Computed values

β-Si3N4(0001) with 6.0 NH2 and 6.0 NH per nm², surface N atom (bonded to 2 H and Si, and to Al of the adsorbate; donating an H bond to N; level with the adsorbate-free surface's top heavy atom) beside intact adsorbed AlMe2Cl, coverage 0.67 per nm² / PBEsol ΔSCF on r2SCAN+rVV10 geometries (remark: its lab check passed, but had no case like this) / N 1s core-electron binding energy (CEBE) from the adsorbate-free substrate's vacuum level on a scale anchored to one measured line 402.79 eV / ΔEB(N 1s) relative to the substrate line 2.24 eV
decomposition of adsorbed SiH2N(C(CH3)(NCH3))(CH3) to adsorbed SiHN(C(CH3)(NCH3))(CH3) and adsorbed H over the Ni/Si-terminated (111) surface of NiSi / harmonic transition-state theory on rev-vdW-DF2 (remark: this method missed its lab check on barriers; the barrier may be too low, as DFT didn't follow the whole path) / lg(k_fwd/s⁻¹) at 200 °C 6.3 / lg(k_fwd/s⁻¹) at 300 °C 7.7 / lg(k_fwd/s⁻¹) at 400 °C 8.7
wurtzite Al0.67Sc0.33N doped with 8.33% Y on the cation sites, (0001) film at -1% biaxial strain, one quasi-random Al28Sc16Y4N48 cell / GGA-PBEsol (remark: the same calculation in r2SCAN+rVV10 missed its lab check) / thickness-mode electromechanical coupling coefficient kt² 19.6 %
Ti at the Cu(111)/TaN(0001) coincidence interface with N-terminated WC-type TaN, one solute atom per 0.66 nm², matched at 4:3 surface cells, rotated by 30°, TaN strained by -0.6% and -0.6% / GGA-PBEsol (remark: the same calculation in r2SCAN missed its lab check; an idealized interface, with no sites tried inside the TaN; the two sides sheared, so it depends on the coverage; the fracture surfaces are metastable) / effect of solute on work of separation, per solute atom, Rice-Wang (positive = cohesion-enhancing, negative = embrittling), Cu-side fracture surface carrying the solute 2.97 eV
transition state of the gas-phase reaction MoH2Cp2 + Si(NH2)4 → MoH2(NHSi(NH2)3)Cp + CpH, singlet path; second reactant: a molecular model of an amino group; surface modeled: silicon nitride / ωB97X-D3(BJ) (remark: another of the model's groups binds in the highest saddle, which may lie too low) / length of the breaking Mo–C bond 2.85 Å / MBO of the breaking Mo–C bond 0.46 / length of the breaking H–N bond 1.42 Å / MBO of the breaking H–N bond 0.31 / r(Mo–N) for the bond being formed 2.14 Å / Mayer bond index for the forming Mo-N bond 0.65
one Mo atom adsorbed on two Pt monolayers grown pseudomorphically on Ru(0001) / GGA-PBEsol (remark: the same calculation in r2SCAN+rVV10 missed its lab check on metal adatoms; the adatom is metastable, as it's lower once it enters or rearranges the surface; functionals disagree on its spin; the added element's arrangement is assumed) / adsorption energy relative to the free atom (negative = bound) -4.937 eV
4H-silicon carbide (P63mc), (Al(Si) + O(i)) complex, 4H polytype, charge 0, spin 1/2, on the quasi-cubic site of Si, about Cs symmetry, nucleus: Si with 4 C at 1.87 to 1.89 Å, 4.48 Å from the atom with the most spin, mean of 2 alike / r2SCAN on HSE06 geometries / atomic spin population (Voronoi partitioning) 0.008 electrons
Σ = 17 [001](410) symmetrical tilt boundary in NaCl-type ZrN / GGA-PBEsol (remark: not checked against measurements) / excess energy of the grain boundary per unit area 2.407 J/m2
gas-phase dissociation InMe2I → InMe2 + I / r2SCAN-D4//ωB97X-D3(BJ) (remark: not checked against measurements) / bond dissociation energy (BDE) at 0 K 3.15 eV
amorphous In-Ga-Zn oxide (In:Ga:Zn = 5:1:6), Zn atom (neighbours O at 1.86, 1.95 and 1.98 Å; H at 1.75 Å; nearest metal Zn at 2.60 Å; 1.75 Å from the defect) at an O vacancy holding one H (charge 0; as H on metal; the missing O was bonded to 2 In and 2 Zn; nearest metals Zn at 1.9 Å, Zn at 2.1 Å, In at 2.1 Å, In at 2.3 Å and In at 3.7 Å) / LAK on r2SCAN geometries (remark: a learned potential made the glass; this form is never the stable one in HSE06) / s contribution to the local spin moment in the PAW sphere 0.002 electrons / p-orbital spin population in the atom's PAW sphere 0.019 electrons / d spin density integrated over the atom's PAW sphere 0.022 electrons
bare C54-TiSi2(001), tricarbonyl(trimethylenemethane)ruthenium adsorbed on a full inhibitor layer of butanethiol (bound by BuSH → C4H9S* + H*; 5.1 per nm²), less one molecule per cell,, 1.57 nm² cell / transition-state theory on optB88-vdW//r2SCAN+rVV10 (remark: not checked against measurements; the slab has a lower form; with estimated vibrations) / Arrhenius activation energy of molecular desorption at 250 °C 0.60 eV / lg(k_des/s⁻¹), molecular desorption, T = 150 °C 10.4 / lg(k_des/s⁻¹), molecular desorption, T = 250 °C 11.8 / lg(k_des/s⁻¹), molecular desorption, T = 350 °C 12.7
N_O defect in amorphous InGaZnO4, at an O site originally bonded to Ga at 1.92 Å, Zn at 1.94 Å, Zn at 1.99 Å, Zn at 2.06 Å / DD-PBE0 (remark: a learned potential made the glass; not checked against measurements, and a related check on crystals missed; one site in one model) / (+/-) charge transition level below the CBM 1.61 eV / (+/-) charge transition level above the VBM 1.82 eV
interstitial H in amorphous In-Ga-Zn oxide (In:Ga:Zn = 1:3:6), 154-atom sample no. 8 / r²SCAN (remark: a learned potential made the glass; not checked against measurements; the RPA puts such levels lower in energy) / Ec − E(+1/-1) between the ground-state sites of the two charge states (q = -1: hydride only) -0.85 eV / +1/-1 transition level depth below the conduction band edge, from the global-minimum site of each charge state -0.80 eV
amorphous SiBCN network in which 8% of the atoms are hydrogen (simulation cell Si28B24N54C8H10), reaction Si-N + H2 → Si-H + H-N of one molecule with one Si-N bond, at one 1.75 Å bond picked as typical, with the attacked Si bonded to 4 N, and the leaving N to 1 B and 2 Si at angles of 109° and 129° to the bond / r2SCAN on r2SCAN+rVV10 geometries (remark: not checked against measurements; the glass is a bond-switching model; this glass's gap and easiest reactions may be those of defects) / encounter complex energy relative to the infinitely separated molecule and glass 0.44 eV
tantalum nitride (Fm-3m), N lattice sites left vacant at random, 5.8 per 100 lattice sites, or 12% of the N sites, atoms at rest, averaged over directions / PBEsol + Kubo-Greenwood (remark: not checked against measurements; may be somewhat high, as the method gives the perfect crystal a resistivity too; the perfect host distorts too; part may come from the host's own distortion) / ρ0 89.7 uOhm cm / residual resistivity per unit defect concentration 16 μΩ cm per % of sites
Langmuir–Hinshelwood step WCl* + H* → W* + HCl* on Si-terminated tetragonal WSi2(112) / harmonic transition-state theory on rev-vdW-DF2 (remark: this method missed its lab check on barriers; only an estimate, as no saddle converged) / log₁₀(k1/s⁻¹), forward step, per site with θ = 1 for each adsorbed reactant, T = 200 °C -16.0 / log₁₀(k1/s⁻¹), forward step, per site with θ = 1 for each adsorbed reactant, T = 300 °C -10.8 / log₁₀(k1/s⁻¹), forward step, per site with θ = 1 for each adsorbed reactant, T = 400 °C -7.1 / log₁₀(k_−1/s⁻¹), reverse step, per site with θ = 1 for each reacting adsorbate, T = 300 °C 12.7
model SiOCH: methylated a-SiO2, 2.8 Si-CH3 nm⁻², 1.4 OH nm⁻², reaction MoF6 → MoF5* + F* (opening one of the surface's Si-O bonds), 1.45 nm² cell / ωB97M-V//r2SCAN+rVV10 (remark: not checked against measurements; one patch of a glass that a learned potential made; the slab may have a lower form) / energy change of reaction from isolated reactants to adsorbed products -0.75 eV
NCCN* on Mo(110) / rev-vdW-DF2 (remark: this method missed its lab check) / E_form (ref. NH3(g), CH4(g), H2(g)) 1.91 eV
interstitial H in amorphous In-Ga oxide (In:Ga = 1:2), 180-atom sample no. 8 / DD-PBE0 (remark: a learned potential made the glass; the activation energy is too high, to judge by measurements) / effective long-range hopping barrier with the deepest site as energy zero, charge +1 1.82 eV
amorphous Ga2O3, O atom (bonded to 3 Ga; 3.50 Å from the defect) at interstitial H (charge +1; as a hydroxyl; nearest metals Ga at 2.4 Å, Ga at 2.4 Å, Ga at 2.7 Å, Ga at 2.7 Å and Ga at 2.7 Å) / HSE06 on r2SCAN geometries (remark: such values missed their lab check; a learned potential made the glass) / ¹⁷O QCC (C_Q) 6.15 MHz
gaseous [GaMe2(SH)]2 / PBE0-D3(BJ) / distance from the central Ga to the ligand C atom 1.956 Å / distance from the central Ga to the ligand S atom 2.420 Å / partial charge on the central Ga from IAO population analysis 0.71 e / Bader charge of the central Ga atom 1.32 e / interatomic distance between the two central atoms 3.256 Å
tetragonal zirconium dioxide, Cr(Zr), with the pure elements as reservoirs / r2SCAN with HSE06 band edges (remark: not checked against measurements) / midgap formation energy 5.59 eV / defect charge state q (EF at midgap) -1 e
Ti(CH2)/Al3Ti(110) (Al-terminated) / rev-vdW-DF2 (remark: this method missed its lab check; the program warned about an electronic state) / E_form (ref. Ti(s), CH4(g), H2(g)) 1.02 eV
amorphous Al2O3 between TiN(001) electrodes with 5.2 more O per nm², O atom (bonded to 3 Al at 1.77 to 1.92 Å; 2.7 Å from the defect's centre; 3.8 Å into the amorphous Al2O3 from the electrode's outer plane) at H on O's site (1.8 Å into the amorphous Al2O3 from the electrode's outer plane) in a stack / r2SCAN ΔSCF (remark: atoms' shifts narrowly missed their lab check; one small model of the interface; the stack has a lower, rebuilt form) / defect-induced shift in the O 1s binding energy of the same atom 0.12 eV